Within r2SCAN+U, ZnMn₂O₃ (space group Imm2) is found to have a calculated band gap of 0.88 eV.
Ta₃V₂WC (space group Fd-3m) was studied in GGA-PBEsol, where its calculated band gap equals 0.00 eV.
thallium indium selenide (space group R-3m) was studied in HSE06+D3, where its calculated band gap equals 0.31 eV. Experimentally, TlInSe2 (I4/mcm) has a band gap of 1.22 eV (single crystal, 300 K, indirect).
Sn₃TaO₈ (space group Immm) was studied in r²SCAN, where its calculated band gap equals 0.00 eV.
2H-molybdenum(IV) selenide was studied in DD-r2SCANH with spin-orbit coupling, where its calculated band gap equals 1.34 eV. As measured, it has a band gap of 1.1 eV (n-type).
Pd₃BiTe (space group R3) was studied in r²SCAN, where its calculated band gap equals 0.00 eV.
Within HSE, CaLaBC₂ (space group I4mm) is found to have a calculated band gap of 0.08 eV.
CuAlSi₂P₄ (space group I-4) was studied in r²SCAN, where its calculated band gap equals 1.22 eV.